compound	symmetry	case	method	remark	result
PuSi (plutonium monosilicide)	F-43m, cubic	-	HISS	not the ground state; doubtful; without LO-TO splitting	highest-frequency Γ mode without LO–TO splitting 142 cm⁻¹
Zn6Ir3Ta2Hf	Cmm2, orthorhombic	-	DFT (PBEsol)	-	density of states within about 0.4 eV of the Fermi energy 0.503 states/eV per atom; G_VRH 57.31 GPa; polycrystalline Young's modulus (Hill) 153.2 GPa; Poisson's ratio (Voigt–Reuss–Hill average) 0.337; polycrystalline longitudinal sound velocity 4.087 km/s; polycrystalline transverse sound velocity 2.027 km/s
Hg2STe	Pmc2_1, orthorhombic	-	vdW-DF3-opt2	-	atomic volume 30.8 Å^3/atom
Ag4Co3IrTe8	R-3m	-	SevenNet-l3i5 (machine-learned potential)	-	atomic volume 26.1 Å^3/atom
IrYGe2	Cmcm, orthorhombic	9 GPa	PET-OMAD-S (machine-learned potential)	-	atomic volume 17.7 Å^3/atom
ZnLiNaTe2	P3m1, trigonal	-	SevenNet-0+D3(BJ) (machine-learned potential)	without LO-TO splitting	highest-frequency Γ mode without LO–TO splitting 290 cm⁻¹
BNH2	P4_32_12, tetragonal	0.5 GPa	r2SCAN+D3(BJ)	-	average electron effective mass 1.61 m_0
KFr3Br4	Cmmm, orthorhombic	-3% uniaxial deformation along [010]	v2-sregTM	-	calculated Eg 3.81 eV